First-principles data

crystal & case & method & remark & formal-charge ionic polarization [μC/cm²] \\
\hline
(110)-oriented SrTiO$_{3}$/SrHfO$_{3}$ perovskite superlattice & 1 and 3 cation planes in turn, stress-free, space group P21, pseudocubic axes a ≤ b & r²SCAN+rVV10 & not checked against measurements; the cell is polar, so this may be a frozen ferroelectric's response; omits the quantum motion that keeps real SrTiO3 non-polar & 7.0 \\
perovskite SrZrO3 with 1 Sc for Zr and 1 interstitial H in 8 formula units & lowest arrangement found, stress-free, space group P1, pseudocubic axes a ≤ b ≤ c & DFT (LDA) & not checked against measurements; the cell is polar, so this may be a frozen ferroelectric's response; includes local shifts around the defects & 2.3 \\